SnO₂ [No. 12] by DFT-HSE06 -> mean nearest-neighbour (NN) distance of tin for a coordination number of 6 2.074 angstrom
KIF₂ [No. 194], +3% biaxial strain in the (10-10) plane, other dimensions held by PET-MAD-S 1.6 (machine-learned potential) -> energy relative to the unstrained structure 6.053 meV/atom, average in-plane stress (tensile positive) 1.157 GPa
Y2Si2S7 [C2/m] by DFT-r2SCAN -> formation energy from the elements -1.39 eV atom⁻¹
Ag₂InGaTe₄ [No. 121] by PET-OMat-S (machine-learned potential) -> elastic stiffness constant C44 20.09 GPa, Poisson's ratio (Voigt–Reuss–Hill average) 0.331, polycrystalline longitudinal sound velocity 3.159 km/s, vt (polycrystal) 1.586 km/s, θD^el 164.5 K
Hg2STe [P3m1], on the lattice of Cd2STe by DFT-HSE06 -> theoretical energy band gap 0.00 eV
WHfMo₂S₈ [No. 187] by r2SCAN+D3(BJ)-ATM -> near-Fermi-level density of states (DOS, window half-width ≈ 0.4 eV) 0.104 states/eV per atom
Cs₃AuI₂ [No. 139] by DFT-PBEsol -> theoretical direct band gap 2.850 eV
Ba₂OsInO₆ [No. 225] by DFT-r2SCAN (remark: not the ground state) -> formation energy from the elements -2.22 eV atom⁻¹